- MgO2Pb (P4/nmm): PBE conduction-band effective mass 0.38 m₀